Formula  Symmetry  Case  Method  Remark  Result
Au4In3Sb  P2/c, No. 13  -  MACE-MPA-0 (machine-learned potential)  doubtful: the cells may differ in a second way, such as a distortion that only some of them made, so their differences needn't come from the stated change  relative energy vs. I4/mmm ordering -18.95 meV per atom
Ru3Ni2Cu  P3m1  -  vdW-DF  -  computed energy gap 0.0 eV
GaSeBr7  Pc, No. 7  under uniaxial strain of +1% in the [100] direction  PBEsol0  -  computed energy gap 3.8 eV
TiNbCu4Al2  P4/mmm, No. 123  (001)-plane biaxial strain: -1%  DFT-PBEsol  doubtful  energy relative to the unstrained structure 1.363 meV per atom
CsRbNiCl5  Imm2, No. 44  -  DFT-r2SCAN  -  max. atomic spin moment ms 0.837 μ_B
ScCuAl4Ge2  R-3m, No. 166  -  DFT-r2SCAN  -  E_f -0.4 eV/atom
AuNi3Sn3  Cm, No. 8  -  DFT-r2SCAN  -  electronic density of states near the Fermi level (within about 0.2 eV) 0.440 states/eV per atom
MgTaBi  P4/nmm, No. 129  -  DFT-HSE06  -  electronic density of states near the Fermi level (within about 0.2 eV) 0.464 states/eV per atom
W3GaC2  P63/mmc, No. 194  -  mTASK  -  electronic density of states near the Fermi level (within about 0.4 eV) 0.547 states/eV per atom
TlAlW2O8  P-3m1, No. 164  -  DFT-PBEsol  -  optical constant n at 193 nm 2.328; orientationally averaged refractive index in the long-wavelength limit 1.818; optical birefringence (extraordinary minus ordinary) -0.044
Fe3CoPtNi  P4mm, No. 99  -  DFT-PBEsol  -  electronic density of states near the Fermi level (within about 0.2 eV) 1.059 states/eV per atom; near-EF spin polarization -69.09 %; max. atomic spin moment ms 2.820 μ_B
Pb3SnHg2Te6  Cmmm, No. 65  -  DFT-HSE06  -  computed energy gap 0.0 eV